Within r2SCAN meta-GGA, wurtzite ZnO alloyed with Mg at 66.7% of the cation sites ((0001) film, -2% epitaxial strain, one Mg32Zn16O48 SQS supercell, single-domain state) (remark: not checked against measurements) is found to have an e33 piezoelectric coefficient of 1.24 C/m², an e31 piezoelectric coefficient of -0.70 C/m², an e15 piezoelectric coefficient of -0.53 C/m² and a piezoelectric stress constant e31,f of a clamped thin film of -1.29 C/m². A Tc atom occupying a Hf lattice site in monoclinic HfO2 (net spin moment: 1 μB for charge +2, 2 μB for charge +1) was studied in HISS + one-dimensional multiphonon theory with HSE06 coupling (remark: the host also self-traps holes; such values missed their lab check badly, and real capture can be far faster), where its direct nonradiative multiphonon hole capture cross section at room temperature, initial charge state +1 equals 1.2e-18 cm². The C_i defect in alpha-Al2O3 (total spin moment of 0 μB in the +4 charge state and 1 μB in the +3 charge state, with a metastable structure in the +4 charge state) was studied in HSE06 hybrid DFT (remark: the same atoms are lower as another defect; an unsure charge correction), where its ΔQ (+4/+3) equals 1.79 amu^½ Å and its ΔR_max between charge states +4 and +3 equals 0.28 Å. Within r2SCAN meta-GGA, an unsupported nanowire of diameter 1.32 nm with its axis along [010], made of TiSi2 (Fddd) (bulk lattice parameters ordered a < b < c, periodic unit Ti27Si54 with 81 atoms, at 300 K, I ∥ wire axis) (remark: not checked against measurements; partly reconstructed from the ideal cut; the k-mesh may miscount a channel) is found to have a ballistic Landauer conductance of 5.58 G₀, a G_ballistic/A of 0.314 ×10¹⁵ S/m², a ballistic conductance per unit area normalised by its bulk value of 0.529 and a σ/σ_bulk (same constant τ) of 0.179. an isolated neutral Be–Cr atom pair (for the lowest state found, signed by the polarity of the chromium end) was studied in scalar-relativistic r2SCAN, where its net electric dipole at a pair distance of 2.2 Å equals 1.62 D. Within HSE06 on r2SCAN geometries, a Ga atom (bonded to 5 O; 2.69 Å from the defect) at an O vacancy (charge +2; the missing O was bonded to 3 Ga; nearest metals Ga at 2.2 Å, Ga at 2.3 Å, Ga at 2.7 Å, Ga at 3.3 Å and Ga at 3.8 Å) in amorphous Ga2O3 (remark: such values missed their lab check; a learned potential made the glass) is found to have a ⁷¹Ga quadrupolar coupling constant C_Q of -8.1 MHz. the transition state of the gas-phase oxidative addition Ir(MeCp) + NH3 → IrH(MeCp)(NH2) (on the S = 0 spin surface) was studied in ωB97X-D3(BJ), where its imag. freq. (abs. value) equals 1272 1/cm and its Hirshfeld partial charge summed over the first reactant's atoms equals -0.06 e. Within PBEsol on HSE06 geometries, the V_Al–V_N complex in wurtzite AlN (charge +3, spin 3/2, about Cs symmetry, nucleus: N with 3 Al at 1.88 to 1.90 Å, with the most spin, mean of 3 alike) (remark: a state with opposed spins is lower; the ground state is unsure) is found to have a ¹⁴N isotropic hyperfine coupling constant of 6.50 MHz, a dipolar hyperfine coupling T of ¹⁴N (A∥ = A_iso + 2T) of 11.0 MHz, a ¹⁴N NQCC of 5.07 MHz and a Voronoi atomic spin population ρ of 0.758 electrons.